Simulation summary

DFT-r2SCAN predicts that Al2HfN4W in P3m1 (same cell size and shape as Cr2WHfN4) has a D(E) averaged from about 0.4 eV below to about 0.4 eV above EF of 0.210 states/eV per atom.